formula & space group & case & theory & remark & result \\
\hline
CaPdAlSi2 (calcium palladium aluminum silicide) & I-4m2 & (100) surface plane, 4.1-Å-thick slab & HSE06 hybrid DFT & - & density of states within about 0.2 eV of the Fermi level 0.170 states/eV per atom \\
(100)-oriented intermetallic Au2Al surface & Pnma & 10.2-Å-thick slab & r2SCAN meta-GGA & doubtful & density of states within about 0.2 eV of the Fermi level 0.325 states/eV per atom \\
(11-20)-oriented intermetallic PtNiAgAl3 surface & P3m1 & 8.6-Å-thick slab & DFT-LDA & - & density of states within about 0.2 eV of the Fermi level 0.420 states/eV per atom \\
Pt2AgGa2 & P4/mbm & - & r2SCAN+SOC & - & density of states within about 0.2 eV of the Fermi level 0.203 states/eV per atom \\
HfTi2N2 (hafnium titanium nitride) & Immm & (100) surface plane, 4.6-Å-thick slab & r2SCAN+D3(BJ)-ATM+SOC & - & density of states within about 0.2 eV of the Fermi level 0.727 states/eV per atom \\
TiAuAl & P-6m2 & (11-20) surface, 8.7 Å film & GGA-PBEsol & - & density of states within about 0.2 eV of the Fermi level 1.155 states/eV per atom \\
(10-10)-oriented intermetallic Sc4PtCu2Ga surface & R-3m & 5.3-Å-thick slab & r2SCAN meta-GGA & - & density of states within about 0.2 eV of the Fermi level 0.802 states/eV per atom \\
Ge2SnTe4 & C2/m & - & GGA-PBEsol & - & density of states within about 0.2 eV of the Fermi level 0.375 states/eV per atom; shear modulus (Hill average) 15.36 GPa; Young's modulus (Hill average) 40.61 GPa; Poisson's ratio (Hill average) 0.322; longitudinal speed of sound in a polycrystal 3.039 km/s; transverse speed of sound in a polycrystal 1.557 km/s \\
(111)-oriented fcc Pd surface & - & 17.9-Å-thick slab & DFT-LDA & - & density of states within about 0.2 eV of the Fermi level 2.306 states/eV per atom \\
B2 ThSb & - & - & DFT-LDA & - & density of states within about 0.2 eV of the Fermi level 1.007 states/eV per atom; mean Fermi velocity 4.028 10⁵ m/s \\
(100)-oriented intermetallic SrNbIr surface & P4/nmm & 4.5-Å-thick slab & r2SCAN meta-GGA & - & density of states within about 0.2 eV of the Fermi level 1.250 states/eV per atom \\
Co2Cu5 & C2/m & (100) surface, 8.2 Å film & HSE06 hybrid DFT & - & density of states within about 0.2 eV of the Fermi level 0.295 states/eV per atom; spin polarisation near the Fermi level -11.13 %; largest spin moment on one atom 2.053 μB \\